{"compound": "3-atom antimony cluster on the (111) surface of iridium", "system": "most stable structure located, not reacted with the substrate", "method": "r2SCAN+rVV10", "remark": "this method missed its lab check", "per-atom dissociation energy of the supported cluster into isolated adatoms [eV]": -0.09, "ΔE for detaching one adatom to infinite separation on the surface [eV]": -0.17, "Eb/n relative to isolated gas-phase atoms (positive = bound) [eV]": 4.73}
{"compound": "a 2-atom Mn cluster on bare GaAs(110)", "system": "lowest form found, unreacted with the surface", "method": "PBEsol", "remark": "the same calculation in r2SCAN+rVV10 missed its lab check; an atom lies within the surface; the heaped form may be barely stable, or a saddle", "per-atom dissociation energy of the supported cluster into isolated adatoms [eV]": 0.31, "ΔE for detaching one adatom to infinite separation on the surface [eV]": 0.63, "Eb/n relative to isolated gas-phase atoms (positive = bound) [eV]": 2.91}
{"compound": "Re_4 on ML 1T-HfS2", "system": "most stable structure located, not reacted with the substrate", "method": "HSE06+D3(BJ)//r2SCAN+rVV10", "remark": "the same calculation in r2SCAN+rVV10 missed its lab check; rests on an intact structure that is metastable against reacting with the surface", "per-atom dissociation energy of the supported cluster into isolated adatoms [eV]": 0.68, "Eb/n relative to isolated gas-phase atoms (positive = bound) [eV]": 4.23, "energy to split into supported clusters of 2 and 2 atoms [eV]": 3.24}
{"compound": "a 5-atom Fe cluster on α-cristobalite SiO2(101) with 4.9 F per nm²", "system": "lowest form found, unreacted with the surface", "method": "rev-vdW-DF2", "remark": "the same calculation in r2SCAN+rVV10 missed its lab check; rests on an intact structure that is metastable against reacting with the surface", "per-atom dissociation energy of the supported cluster into isolated adatoms [eV]": 2.42, "ΔE for detaching one adatom to infinite separation on the surface [eV]": 3.27, "energy per metal atom referenced to the bulk phase of the metal [eV]": 2.45, "Eb/n relative to isolated gas-phase atoms (positive = bound) [eV]": 2.58, "energy to split into supported clusters of 3 and 2 atoms [eV]": 4.22}
{"compound": "Ta_2 on bare Ge(100)-p(2×2) with tilted (buckled) dimers", "system": "lowest-energy isomer located, incl. any surface reaction", "method": "rev-vdW-DF2", "remark": "the same calculation in r2SCAN+rVV10 missed its lab check; may include a change of the surface itself; an atom lies within the surface; the lowest form lies wholly beneath the top layer; it reacts with the surface, and a lower structure may well be missing", "per-atom dissociation energy of the supported cluster into isolated adatoms [eV]": -0.15}
{"compound": "3-atom zinc cluster on the (100) surface of copper", "system": "most stable structure located, not reacted with the substrate", "method": "r2SCAN+rVV10", "remark": "this method missed its lab check", "per-atom dissociation energy of the supported cluster into isolated adatoms [eV]": 0.11, "ΔE for detaching one adatom to infinite separation on the surface [eV]": 0.18, "energy per metal atom referenced to the bulk phase of the metal [eV]": -0.15, "Eb/n relative to isolated gas-phase atoms (positive = bound) [eV]": 1.84}
{"compound": "Mg_4/ML-MoTe2 (ML = monolayer)", "system": "most stable structure located, not reacted with the substrate", "method": "rev-vdW-DF2", "remark": "the same calculation in r2SCAN+rVV10 missed its lab check", "per-atom dissociation energy of the supported cluster into isolated adatoms [eV]": 0.27, "energy per metal atom referenced to the bulk phase of the metal [eV]": 0.81, "Eb/n relative to isolated gas-phase atoms (positive = bound) [eV]": 0.57, "energy to split into supported clusters of 2 and 2 atoms [eV]": 0.58}
{"compound": "a 5-atom Rh cluster on θ-TaN(0001), with a full layer of NH in the places of the next N", "system": "lowest form found, unreacted with the surface", "method": "r2SCAN+rVV10", "remark": "this method missed its lab check; the intact adatom is only metastable; rests on an intact structure that is metastable against reacting with the surface; the program warned about an electronic state; the slab's magnetism may be an artefact; an idealized termination", "per-atom dissociation energy of the supported cluster into isolated adatoms [eV]": 1.41}
{"compound": "a 6-atom Pd cluster on bare β-Si3N4(0001)", "system": "lowest form found, unreacted with the surface", "method": "r2SCAN+rVV10", "remark": "this method missed its lab check; a larger cell may hold a lower, longer shape; the surface is metastable, as it has a lower form; the flat form isn't level", "per-atom dissociation energy of the supported cluster into isolated adatoms [eV]": -0.06, "ΔE for detaching one adatom to infinite separation on the surface [eV]": -0.01, "Eb/n relative to isolated gas-phase atoms (positive = bound) [eV]": 4.28, "energy to split into supported clusters of 4 and 2 atoms [eV]": -0.32, "energy to split into supported clusters of 3 and 3 atoms [eV]": -0.84}
{"compound": "a 2-atom Zn cluster on bare MgO(100)", "system": "lowest form found, unreacted with the surface", "method": "rev-vdW-DF2", "remark": "the same calculation in r2SCAN+rVV10 missed its lab check", "per-atom dissociation energy of the supported cluster into isolated adatoms [eV]": 0.02, "ΔE for detaching one adatom to infinite separation on the surface [eV]": 0.03, "energy per metal atom referenced to the bulk phase of the metal [eV]": 0.92, "Eb/n relative to isolated gas-phase atoms (positive = bound) [eV]": 0.18}
{"compound": "6-atom In cluster on the bare InP(110) surface", "system": "most stable structure located, not reacted with the substrate", "method": "r2SCAN+rVV10", "remark": "this method missed its lab check; the flat form isn't level", "per-atom dissociation energy of the supported cluster into isolated adatoms [eV]": 0.40, "ΔE for detaching one adatom to infinite separation on the surface [eV]": 0.64, "Eb/n relative to isolated gas-phase atoms (positive = bound) [eV]": 2.52, "energy to split into supported clusters of 4 and 2 atoms [eV]": 0.98, "energy to split into supported clusters of 3 and 3 atoms [eV]": 0.89}
{"compound": "3-atom rhenium cluster on the (111) surface of silver", "system": "most stable structure located, not reacted with the substrate", "method": "RPBE", "remark": "the same calculation in r2SCAN+rVV10 missed its lab check", "per-atom dissociation energy of the supported cluster into isolated adatoms [eV]": 2.19, "ΔE for detaching one adatom to infinite separation on the surface [eV]": 3.59, "energy per metal atom referenced to the bulk phase of the metal [eV]": 3.42, "Eb/n relative to isolated gas-phase atoms (positive = bound) [eV]": 3.63}
{"compound": "3-atom Mn cluster on clean W2N(001) in the tetragonal β-Mo2N structure type", "system": "lowest-energy isomer located, incl. any surface reaction", "method": "r2SCAN+rVV10", "remark": "this method missed its lab check; it reacts with the surface, and a lower structure may well be missing; the slab's magnetism may be an artefact; the surface is metastable, as it has a lower form", "per-atom dissociation energy of the supported cluster into isolated adatoms [eV]": 0.18, "Eb/n relative to isolated gas-phase atoms (positive = bound) [eV]": 4.01}
{"compound": "Ag_5 supported on the 0.5 ML (2×1) phase of O chemisorbed in the threefold hollows of Mo(110)", "system": "most stable structure located, not reacted with the substrate", "method": "PBEsol", "remark": "the same calculation in r2SCAN+rVV10 missed its lab check; a larger cell may hold a lower, longer shape", "per-atom dissociation energy of the supported cluster into isolated adatoms [eV]": 0.05, "ΔE for detaching one adatom to infinite separation on the surface [eV]": -0.05, "energy per metal atom referenced to the bulk phase of the metal [eV]": 0.71, "Eb/n relative to isolated gas-phase atoms (positive = bound) [eV]": 2.38}
{"compound": "4-atom Fe cluster on the bare GaN(10-10) surface", "system": "most stable structure located, not reacted with the substrate", "method": "r2SCAN+rVV10", "remark": "this method missed its lab check; the intact adatom is only metastable; rests on an intact structure that is metastable against reacting with the surface; the flat form isn't level", "per-atom dissociation energy of the supported cluster into isolated adatoms [eV]": 0.58, "ΔE for detaching one adatom to infinite separation on the surface [eV]": 1.02}
{"compound": "5-atom Zn cluster on the bare RuAl(110) surface", "system": "most stable structure located, not reacted with the substrate", "method": "r2SCAN+rVV10", "remark": "this method missed its lab check; the program warned about an electronic state; the slab's magnetism may be an artefact", "per-atom dissociation energy of the supported cluster into isolated adatoms [eV]": 0.17, "energy per metal atom referenced to the bulk phase of the metal [eV]": -0.48, "Eb/n relative to isolated gas-phase atoms (positive = bound) [eV]": 2.16, "energy to split into supported clusters of 3 and 2 atoms [eV]": 0.01}
{"compound": "a 6-atom Sb cluster on bare Si(100), with buckled dimers (p(2×2))", "system": "lowest form found, unreacted with the surface", "method": "PBEsol", "remark": "the same calculation in r2SCAN+rVV10 missed its lab check; the intact adatom is only metastable", "per-atom dissociation energy of the supported cluster into isolated adatoms [eV]": 0.48, "ΔE for detaching one adatom to infinite separation on the surface [eV]": 1.48}
{"compound": "cluster of 2 Fe atoms on the clean rutile TiO2(110) surface", "system": "most stable structure located, not reacted with the substrate", "method": "PBEsol", "remark": "the same calculation in r2SCAN+rVV10 missed its lab check; depends on the slab's thickness", "per-atom dissociation energy of the supported cluster into isolated adatoms [eV]": 0.05, "ΔE for detaching one adatom to infinite separation on the surface [eV]": 0.11, "energy per metal atom referenced to the bulk phase of the metal [eV]": 2.24, "Eb/n relative to isolated gas-phase atoms (positive = bound) [eV]": 3.41}
{"compound": "a 4-atom Mn cluster on TiN(111), with a full layer of O in the places of the next N", "system": "lowest form found, unreacted with the surface", "method": "r2SCAN+rVV10", "remark": "this method missed its lab check; an idealized termination", "per-atom dissociation energy of the supported cluster into isolated adatoms [eV]": -0.02, "ΔE for detaching one adatom to infinite separation on the surface [eV]": -0.08, "Eb/n relative to isolated gas-phase atoms (positive = bound) [eV]": 2.70, "energy to split into supported clusters of 2 and 2 atoms [eV]": 0.15}
{"compound": "a 5-atom Ni cluster on bare RuO2(110)", "system": "lowest form found, unreacted with the surface", "method": "RPBE", "remark": "the same calculation in r2SCAN+rVV10 missed its lab check; the slab's magnetism may be an artefact", "per-atom dissociation energy of the supported cluster into isolated adatoms [eV]": 0.69, "ΔE for detaching one adatom to infinite separation on the surface [eV]": 1.24, "energy per metal atom referenced to the bulk phase of the metal [eV]": 0.81, "Eb/n relative to isolated gas-phase atoms (positive = bound) [eV]": 3.32}
{"compound": "5-atom Mg cluster on Ru(0001) covered by a full monolayer of H in fcc hollow sites", "system": "most stable structure located, not reacted with the substrate", "method": "RPBE", "remark": "the same calculation in r2SCAN+rVV10 missed its lab check", "per-atom dissociation energy of the supported cluster into isolated adatoms [eV]": 0.25, "ΔE for detaching one adatom to infinite separation on the surface [eV]": 0.36, "energy per metal atom referenced to the bulk phase of the metal [eV]": 0.19, "Eb/n relative to isolated gas-phase atoms (positive = bound) [eV]": 1.15, "energy to split into supported clusters of 3 and 2 atoms [eV]": 0.13}
{"compound": "Ta_3 adsorbed on C54-phase TiSi2(001), clean surface", "system": "lowest-energy isomer located, incl. any surface reaction", "method": "PBEsol", "remark": "the same calculation in r2SCAN+rVV10 missed its lab check; may include a change of the surface itself; it reacts with the surface, and a lower structure may well be missing; the thin slab distorts; the surface is metastable, as it has a lower form", "per-atom dissociation energy of the supported cluster into isolated adatoms [eV]": -0.64, "energy per metal atom referenced to the bulk phase of the metal [eV]": 0.21, "Eb/n relative to isolated gas-phase atoms (positive = bound) [eV]": 8.73}
{"compound": "Zn3 cluster on freestanding monolayer MoS2 with one in 16 top S atoms missing", "system": "most stable structure located, not reacted with the substrate", "method": "rev-vdW-DF2", "remark": "the same calculation in r2SCAN+rVV10 missed its lab check; each separated part has a vacancy of its own", "per-atom dissociation energy of the supported cluster into isolated adatoms [eV]": 0.10, "ΔE for detaching one adatom to infinite separation on the surface [eV]": 0.03}
{"compound": "a 5-atom Pd cluster on bare TiC(100)", "system": "lowest form found, unreacted with the surface", "method": "PBEsol", "remark": "the same calculation in r2SCAN+rVV10 missed its lab check", "per-atom dissociation energy of the supported cluster into isolated adatoms [eV]": 0.45, "ΔE for detaching one adatom to infinite separation on the surface [eV]": 0.52, "energy per metal atom referenced to the bulk phase of the metal [eV]": 0.41, "Eb/n relative to isolated gas-phase atoms (positive = bound) [eV]": 4.03, "energy to split into supported clusters of 3 and 2 atoms [eV]": 0.77}
{"compound": "cluster of 5 Re atoms on the bare monoclinic HfO2(-111) surface", "system": "most stable structure located, not reacted with the substrate", "method": "rev-vdW-DF2", "remark": "the same calculation in r2SCAN+rVV10 missed its lab check; rests on an intact structure that is metastable against reacting with the surface", "per-atom dissociation energy of the supported cluster into isolated adatoms [eV]": 3.16, "ΔE for detaching one adatom to infinite separation on the surface [eV]": 4.50, "energy to split into supported clusters of 3 and 2 atoms [eV]": 5.34}
{"compound": "Pd_3 cluster on H-terminated 4H-SiC(0001) (one H per top-layer Si atom)", "system": "lowest-energy isomer located, incl. any surface reaction", "method": "rev-vdW-DF2", "remark": "the same calculation in r2SCAN+rVV10 missed its lab check; it reacts with the surface, and a lower structure may well be missing", "per-atom dissociation energy of the supported cluster into isolated adatoms [eV]": 0.61, "energy per metal atom referenced to the bulk phase of the metal [eV]": 0.98, "Eb/n relative to isolated gas-phase atoms (positive = bound) [eV]": 3.04}
{"compound": "W_3/ML-WS2 (ML = monolayer)", "system": "most stable structure located, not reacted with the substrate", "method": "rev-vdW-DF2", "remark": "the same calculation in r2SCAN+rVV10 missed its lab check; the intact adatom is only metastable; rests on an intact structure that is metastable against reacting with the surface", "per-atom dissociation energy of the supported cluster into isolated adatoms [eV]": 2.78}
{"compound": "a 6-atom Sn cluster on monolayer 1T-SnS2", "system": "lowest form found, unreacted with the surface", "method": "PBEsol", "remark": "the same calculation in r2SCAN+rVV10 missed its lab check", "per-atom dissociation energy of the supported cluster into isolated adatoms [eV]": 0.14, "ΔE for detaching one adatom to infinite separation on the surface [eV]": 0.39, "energy to split into supported clusters of 4 and 2 atoms [eV]": 0.62, "energy to split into supported clusters of 3 and 3 atoms [eV]": 0.78}